DFT results

Calculations on an isolated 0.59 nm thick (001) slab of tetragonal As1 Ta1 (space group I4_1md, #109) (4 atomic planes, different top and bottom terminations (top: Ta), ordered array of 8.4 F adatoms per nm² on the upper surface, at 300 K, current flow in the better-conducting in-plane ⟨100⟩ direction) with PBEsol on rescaled r2SCAN geometries (remark: not checked against measurements) yield a ballistic conductance per width (Fermi level shifted by -0.2 eV) of 3.78 G₀/nm, a ballistic conductance per width (Fermi level shifted by -0.1 eV) of 4.16 G₀/nm, a ballistic conductance per width (Fermi level shifted by +0.1 eV) of 4.81 G₀/nm and a ballistic conductance per width (Fermi level shifted by +0.2 eV) of 4.39 G₀/nm.
Calculations on an isolated 0.87 nm thick (111) slab of orthorhombic Si2 Ti1 (space group Fddd, #70) (cell setting a shortest and c longest, 14 layers thick, Si termination top and bottom with the cut 0.28 Å above the next Si layer, ordered adsorbed O at 4.4 nm⁻² on the top side only, 300 K, current flowing along [10-1]) with RPBE on rescaled r2SCAN geometries (remark: not checked against measurements; partly reconstructed from the ideal cut) yield a ballistic conductance per width (Fermi level shifted by -0.2 eV) of 4.09 G₀/nm, a ballistic conductance per width (Fermi level shifted by -0.1 eV) of 4.02 G₀/nm, a ballistic conductance per width (Fermi level shifted by +0.1 eV) of 3.23 G₀/nm and a ballistic conductance per width (Fermi level shifted by +0.2 eV) of 3.20 G₀/nm.
Calculations on an isolated 0.68 nm thick (11-20) slab of hexagonal Ru (space group P6_3/mmc, #194) (slab of 5 atomic layers, ordered O adlayer (5 atoms/nm²) on the top surface, 300 K, transport along [0001]) with PBEsol on rescaled r2SCAN geometries (remark: not checked against measurements; functionals differ widely on its moments) yield a ballistic conductance per width (Fermi level shifted by -0.2 eV) of 6.77 G₀/nm, a ballistic conductance per width (Fermi level shifted by -0.1 eV) of 7.86 G₀/nm, a ballistic conductance per width (Fermi level shifted by +0.1 eV) of 8.84 G₀/nm and a ballistic conductance per width (Fermi level shifted by +0.2 eV) of 8.32 G₀/nm.
Calculations on a free-standing 3.08 nm thick (111) film of Rh (space group Fm-3m) (14 atomic layers, with 8 H atoms/nm² adsorbed in an ordered layer on the top face, 300 K, current along [10-1]) with r2SCAN meta-GGA (remark: not checked against measurements; magnetic here, unlike the bulk, perhaps spuriously; functionals differ widely on its moments) yield a ballistic conductance per width of 66.1 G₀/nm, a ballistic conductance per cross-sectional area of 1.66 ×10¹⁵ S/m², a ratio to the bulk's ballistic conductance per area of 0.720, a ratio to the bulk's conductivity (at the same constant relaxation time) of 0.533, a share of the ballistic conductance in the majority spin channel of 50 % and a ratio to the clean film's ballistic conductance (along the same crystal direction) of 0.910.
Calculations on an isolated 3.95 nm thick (110) slab of cubic Ir (space group Fm-3m, #225) (29 atomic layers thick, [1-10] transport direction, T = 300 K) with PBEsol + non-self-consistent spin-orbit coupling on rescaled r2SCAN geometries (remark: not checked against measurements; a lower magnetic state may have been missed) yield a ballistic conductance per width of 72.1 G₀/nm, a ballistic conductance per cross-sectional area of 1.42 ×10¹⁵ S/m², a ratio to the bulk's ballistic conductance per area of 0.732 and a ratio to the bulk's conductivity (at the same constant relaxation time) of 0.596.
With r2SCAN meta-GGA, we obtain for a free-standing 0.44 nm thick (100) film of OsSi (space group Pm-3m) (3 atomic layers, both faces Si-terminated, 300 K, current along [011]) (remark: not checked against measurements) a ballistic conductance per width of 4.64 G₀/nm, a ballistic conductance per cross-sectional area of 0.815 ×10¹⁵ S/m², a ratio to the bulk's ballistic conductance per area of 1.78 and a ratio to the bulk's conductivity (at the same constant relaxation time) of 0.994.
Calculations on a free-standing 0.78 nm thick (10-11) film of NbSi2 (space group P6222) (20 atomic layers, both faces Si-terminated and cut 0.67 Å above the next Si layer, 300 K, current along [11-2-3]) with r2SCAN meta-GGA (remark: not checked against measurements; partly reconstructed from the ideal cut) yield a ballistic conductance per width (Fermi level shifted by -0.2 eV) of 2.02 G₀/nm, a ballistic conductance per width (Fermi level shifted by -0.1 eV) of 1.33 G₀/nm, a ballistic conductance per width (Fermi level shifted by +0.1 eV) of 2.10 G₀/nm and a ballistic conductance per width (Fermi level shifted by +0.2 eV) of 2.57 G₀/nm.
With PBEsol + non-self-consistent spin-orbit coupling on rescaled r2SCAN geometries, we obtain for an isolated 0.78 nm thick (10-11) slab of hexagonal Si2 Ta1 (space group P6_222, #180) (20 atomic layers, symmetric Si termination, as-cut d12 = 0.67 Å to the subsurface Si layer, T = 300 K, I ∥ [1-210]) (remark: not checked against measurements) a ballistic conductance per width of 1.73 G₀/nm, a ballistic conductance per cross-sectional area of 0.173 ×10¹⁵ S/m², a ratio to the bulk's ballistic conductance per area of 0.465 and a ratio to the bulk's conductivity (at the same constant relaxation time) of 0.181.
With PBEsol + non-self-consistent spin-orbit coupling on rescaled r2SCAN geometries, we obtain for an isolated 0.64 nm thick (111) slab of cubic Al1 Nb3 (space group Pm-3n, #223) (conduction along [1-21] at 300 K, 9 layers of atoms, each face ending in aluminum) (remark: not checked against measurements) a ballistic conductance per width of 3.59 G₀/nm, a ballistic conductance per cross-sectional area of 0.439 ×10¹⁵ S/m², a ratio to the bulk's ballistic conductance per area of 0.466 and a ratio to the bulk's conductivity (at the same constant relaxation time) of 0.368.
Calculations on an isolated 1.7 nm thick (10-10) slab of hexagonal Co (space group P6_3/mmc, #194) (thickness 16 atomic layers, two Co-terminated surfaces, each cut 0.71 Å above the underlying layer, T = 300 K, I ∥ [1-210]) with DFT (PBEsol) (remark: not checked against measurements) yield a ballistic conductance per width (Fermi level shifted by -0.2 eV) of 24.8 G₀/nm, a ballistic conductance per width (Fermi level shifted by -0.1 eV) of 24.8 G₀/nm, a ballistic conductance per width (Fermi level shifted by +0.1 eV) of 25.4 G₀/nm and a ballistic conductance per width (Fermi level shifted by +0.2 eV) of 25.9 G₀/nm.
With RPBE on rescaled PBEsol geometries, we obtain for an isolated 1.13 nm thick (111) slab of cubic Pt (space group Fm-3m, #225) (slab of 5 atomic layers, ordered H adlayer (7.5 atoms/nm²) on the top surface, 300 K, transport along [1-21]) (remark: not checked against measurements) a ballistic conductance per width of 23.8 G₀/nm, a ballistic conductance per cross-sectional area of 1.60 ×10¹⁵ S/m², a ratio to the bulk's ballistic conductance per area of 0.785, a ratio to the bulk's conductivity (at the same constant relaxation time) of 0.557 and a ratio to the clean film's ballistic conductance (along the same crystal direction) of 0.903.
With r2SCAN meta-GGA, we obtain for an isolated 1 nm thick (0001) slab of trigonal Al3 Cu2 (space group P-3m1, #164) (slab of 10 atomic planes cleaved to leave Al 0.95 Å above the underlying Cu plane on each face, conduction along [11-20] at 300 K) (remark: not checked against measurements) a ballistic conductance per width (Fermi level shifted by -0.2 eV) of 8.79 G₀/nm, a ballistic conductance per width (Fermi level shifted by -0.1 eV) of 9.27 G₀/nm, a ballistic conductance per width (Fermi level shifted by +0.1 eV) of 9.34 G₀/nm and a ballistic conductance per width (Fermi level shifted by +0.2 eV) of 8.23 G₀/nm.
Calculations on a free-standing 1.04 nm thick (111) film of AuAl2 (space group Fm-3m) (9 atomic layers, both faces Al-terminated and cut 0.87 Å above the next Au layer, 300 K, current along [10-1]) with PBEsol on rescaled r2SCAN geometries (remark: not checked against measurements) yield a ballistic conductance per width (Fermi level shifted by -0.2 eV) of 9.81 G₀/nm, a ballistic conductance per width (Fermi level shifted by -0.1 eV) of 8.97 G₀/nm, a ballistic conductance per width (Fermi level shifted by +0.1 eV) of 9.21 G₀/nm and a ballistic conductance per width (Fermi level shifted by +0.2 eV) of 7.74 G₀/nm.
Calculations on an isolated 2.95 nm thick (001) slab of tetragonal As1 Nb1 (space group I4_1md, #109) (20 atomic planes, different top and bottom terminations (top: Nb), ordered array of 8.3 N adatoms per nm² on the upper surface, at 300 K, current flow in the better-conducting in-plane ⟨100⟩ direction) with r2SCAN meta-GGA (remark: not checked against measurements) yield a ballistic conductance per width of 8.15 G₀/nm, a ballistic conductance per cross-sectional area of 0.214 ×10¹⁵ S/m², a ratio to the bulk's ballistic conductance per area of 4.25 and a ratio to the bulk's conductivity (at the same constant relaxation time) of 3.57.
With r2SCAN meta-GGA, we obtain for a free-standing 0.7 nm thick (110) film of Nb (space group Im-3m) (3 atomic layers, with 6.4 F atoms/nm² adsorbed in an ordered layer on the top face, 300 K, current along [1-1-1]) (remark: not checked against measurements) a ballistic conductance per width of 9.24 G₀/nm, a ballistic conductance per cross-sectional area of 1.02 ×10¹⁵ S/m², a ratio to the bulk's ballistic conductance per area of 0.550, a ratio to the bulk's conductivity (at the same constant relaxation time) of 0.410 and a ratio to the clean film's ballistic conductance (along the same crystal direction) of 0.728.
With r2SCAN meta-GGA, we obtain for an isolated 0.39 nm thick (0001) slab of hexagonal Al3 Ir1 (space group P6_3/mmc, #194) (3 atomic planes, both surfaces ending in Al 1.32 Å above the adjacent Al/Ir plane as cut, [1-100] transport direction, at 300 K) (remark: not checked against measurements; magnetic here, unlike the bulk, perhaps spuriously; another spin state competes) a ballistic conductance per width of 3.26 G₀/nm, a ballistic conductance per cross-sectional area of 0.653 ×10¹⁵ S/m², a ratio to the bulk's ballistic conductance per area of 2.79, a ratio to the bulk's conductivity (at the same constant relaxation time) of 2.35 and a share of the ballistic conductance in the majority spin channel of 69 %.